amorphous InZnO_x (In/Zn = 1/3), O atom (neighbours Zn at 1.89 Å (which has 4 O), In at 2.06 Å (4 O), In at 2.30 Å (6 O), Zn at 2.43 Å (5 O)), pristine structure from quench run 7, 1 eV line broadening, absolute energy scale set by the measured peak of ZnO
functional: r2SCAN with half a core hole
remark: such values missed their lab check; a learned potential made the glass
O K-edge absorption threshold (taken at a cross-section of 0.25 Mb): 530.70 eV
center of gravity of the O K-edge absorption from 528 to 548 eV: 538.14 eV
location of the 1st of 4 maxima in the O K-edge absorption cross-section: 533.3 eV
energy of the 2nd of 4 maxima in the oxygen K-edge X-ray absorption spectrum: 536.4 eV
photon energy at the 3rd of 4 O K-edge absorption maxima: 540.5 eV
E_peak (O K-edge XAS, peak 4 of 4): 542.9 eV

amorphous GaZnO_x (Ga/Zn = 1/1), O atom (of a hydroxyl; neighbours Ga at 1.83 Å (which has 4 O), Zn at 2.00 Å (4 O); H at 1.035 Å; 1.04 Å from the defect) at interstitial H (charge +1; as a hydroxyl; nearest metals Ga at 2.3 Å, Zn at 2.3 Å, Ga at 2.4 Å, Ga at 2.6 Å and Zn at 2.8 Å), broadening of 1 eV, energy axis shifted so the ZnO peak matches experiment
functional: LAK with a full core hole on r2SCAN geometries
remark: such values missed their lab check; a learned potential made the glass
O K-edge absorption threshold (taken at a cross-section of 0.25 Mb): 533.60 eV
center of gravity of the O K-edge absorption from 528 to 548 eV: 539.74 eV
energy of the sole O K-edge XANES peak: 540.3 eV